PdGa (space group Pm-3m) by HISS (remark: without LO-TO splitting) -> highest phonon wavenumber at q = 0 (without LO–TO splitting) 154 cm⁻¹
Rb2AcBiS4 (space group P2/m), at 6 GPa by r2SCAN+SOC -> atomic volume 27.6 Å3/atom
SrMgAg (space group I4/mmm, No. 139) by LDA+SOC -> density of states N(E) averaged over approximately E_F ± 0.2 eV 0.704 states/eV per atom
GaAuBi2 (space group R3m, No. 160) by PBEsol -> softest optical mode frequency at q = 0 (negative if unstable) 22.58 cm⁻¹